Calculated properties

| Compound | System | Theory | Remark | QCC C_Q for In-115 [MHz] |
|---|---|---|---|---|
| a-InGaZnO₄ (cooling rate 3 K/ps) | In atom (bonded to 4 O; 3.42 Å from the defect) at interstitial H (charge -1; as H on metal; nearest metals Ga at 1.6 Å, Zn at 2.0 Å, Ga at 2.7 Å, Ga at 2.8 Å and Zn at 3.0 Å) | LAK on r²SCAN geometries | such values missed their lab check, which had only other elements; a learned potential made the glass; usually not the lowest form at this charge | -258 |